r²SCAN predicts that a neutral N vacancy (site 1 of 3) in Hf3Zr2N5 in C2/m (30-atom cell) has a mean outward relaxation of the nearest neighbours around the defect of 0.042 Å and a largest displacement magnitude among host-lattice atoms of 0.051 Å.

GGA-PBE gives a neutral Y-on-La antisite in lanthanum yttrium oxide (LaYO₃) in P3m1, #156 (supercell of 30 atoms) a mean outward relaxation of the nearest neighbours around the defect of -0.119 Å and a largest displacement magnitude among host-lattice atoms of 0.218 Å.

GGA-PBEsol gives a neutral Zn-on-Ge antisite in lithium niobate-type ZnGeO₃ (supercell of 40 atoms) a mean outward relaxation of the nearest neighbours around the defect of 0.116 Å and a largest displacement magnitude among host-lattice atoms of 0.232 Å.

GGA-PBEsol predicts that a neutral Zr vacancy (site 1 of 2) in Zr4CrN5 in Immm (30-atom cell) has a mean outward relaxation of the nearest neighbours around the defect of 0.084 Å and a largest displacement magnitude among host-lattice atoms of 0.101 Å.

GGA-PBE gives a neutral vacant Nb site in tantalum niobium phosphide (TaNbP₄) in Cm, #8 (supercell of 36 atoms) a mean outward relaxation of the nearest neighbours around the defect of -0.037 Å and a largest displacement magnitude among host-lattice atoms of 0.395 Å.

r²SCAN predicts that a neutral vacant Ga site in indium gallium oxide (InGaO₃) in R3c, #161 (supercell of 40 atoms) has a mean outward relaxation of the nearest neighbours around the defect of 0.198 Å and a largest displacement magnitude among host-lattice atoms of 0.300 Å.

GGA-PBEsol predicts that a neutral vacant F site (site 2 of 2) in hexagonal RbMgF₃ in P6₃/mmc, #194 (supercell of 30 atoms) has a mean outward relaxation of the nearest neighbours around the defect of 0.062 Å and a largest displacement magnitude among host-lattice atoms of 0.070 Å.

GGA-PBEsol gives a neutral vacant Nb site (6-fold site) in Zr₂Nb₃SiCN₃ in Cm, #8 (supercell of 30 atoms) a mean outward relaxation of the nearest neighbours around the defect of 0.235 Å and a largest displacement magnitude among host-lattice atoms of 1.146 Å.

GGA-PBEsol gives a neutral vacant Si site (site 5 of 6) in titanium tantalum niobium silicide (Ti₂TaNbSi₈) in Cm, #8 (supercell of 24 atoms) a mean outward relaxation of the nearest neighbours around the defect of -0.073 Å and a largest displacement magnitude among host-lattice atoms of 0.274 Å.

GGA-PBE gives a neutral Si-on-Ge antisite in GeSi₇ in R3, #146 (supercell of 32 atoms) a mean outward relaxation of the nearest neighbours around the defect of -0.053 Å and a largest displacement magnitude among host-lattice atoms of 0.060 Å.

GGA-PBEsol predicts that a neutral vacant Ga site (site 1 of 6) in Ga₆P₂AsSb₃ in Pm, #6 (supercell of 24 atoms) has a mean outward relaxation of the nearest neighbours around the defect of -0.312 Å and a largest displacement magnitude among host-lattice atoms of 0.439 Å.

GGA-PBEsol gives a neutral O vacancy (next to 1 Al and 3 Ga) in GaAlO3 in Cm (30-atom cell) a mean outward relaxation of the nearest neighbours around the defect of -0.054 Å and a largest displacement magnitude among host-lattice atoms of 0.386 Å.

r²SCAN predicts that a neutral vacant Cu site in Na₂Cu₂TeO₆ in C2/m, #12 (supercell of 33 atoms) has a mean outward relaxation of the nearest neighbours around the defect of 0.233 Å and a largest displacement magnitude among host-lattice atoms of 0.352 Å.

rev-vdW-DF2 gives a neutral Bi vacancy in rucklidgeite (PbBi2Te4) in R-3m (28-atom cell) a mean outward relaxation of the nearest neighbours around the defect of -0.040 Å and a largest displacement magnitude among host-lattice atoms of 0.277 Å.

r²SCAN predicts that a neutral vacant Al site (10-fold site) in La-Al compound La₃Al₁₁ in C2/m, #12 (supercell of 28 atoms) has a mean outward relaxation of the nearest neighbours around the defect of -0.045 Å and a largest displacement magnitude among host-lattice atoms of 0.149 Å.

GGA-PBEsol predicts that a neutral vacant Ir site in iridium cobalt silicide (IrCoSi₂) in P2₁, #4 (supercell of 32 atoms) has a mean outward relaxation of the nearest neighbours around the defect of -0.089 Å and a largest displacement magnitude among host-lattice atoms of 0.217 Å.

GGA-PBEsol gives a neutral Sr-on-Ba antisite in strontium barium fluoride (SrBaF₄) in P4/mmm, #123 (supercell of 24 atoms) a mean outward relaxation of the nearest neighbours around the defect of -0.087 Å and a largest displacement magnitude among host-lattice atoms of 0.088 Å.

GGA-PBEsol gives a neutral Co-on-Pt antisite in delafossite PtCoO₂ (supercell of 28 atoms) a mean outward relaxation of the nearest neighbours around the defect of -0.088 Å and a largest displacement magnitude among host-lattice atoms of 0.088 Å.

r²SCAN predicts that a neutral Cl-on-Br antisite in Li6O2ClBr in P4/mmm (40-atom cell) has a mean outward relaxation of the nearest neighbours around the defect of -0.026 Å and a largest displacement magnitude among host-lattice atoms of 0.035 Å.

GGA-PBEsol predicts that a neutral Sc-on-Mg antisite in MgScAlO4 in R3m (28-atom cell) has a mean outward relaxation of the nearest neighbours around the defect of 0.016 Å and a largest displacement magnitude among host-lattice atoms of 0.087 Å.

GGA-PBEsol predicts that a neutral vacant Ti site in Ni-Ti compound NiTi₂ in Fm3̄m, #225 (supercell of 24 atoms) has a mean outward relaxation of the nearest neighbours around the defect of 0.109 Å and a largest displacement magnitude among host-lattice atoms of 0.190 Å.

GGA-PBEsol predicts that a neutral In-on-Sc antisite in scandium zinc indium oxide (ScZnInO₄) in R3m, #160 (28-atom simulation cell, +3% equibiaxial strain parallel to (0001)) has a mean outward relaxation of the nearest neighbours around the defect of 0.051 Å and a largest displacement magnitude among host-lattice atoms of 0.070 Å.

r²SCAN gives a neutral vacant Hf site (5-fold site) in Hf₄CN₂ in I4̄m2, #119 (supercell of 35 atoms) a mean outward relaxation of the nearest neighbours around the defect of 0.108 Å and a largest displacement magnitude among host-lattice atoms of 0.151 Å.

GGA-PBEsol predicts that a neutral Hf-on-Nb antisite in HfTi2Nb2N5 in C2/m (30-atom cell) has a mean outward relaxation of the nearest neighbours around the defect of -0.022 Å and a largest displacement magnitude among host-lattice atoms of 0.097 Å.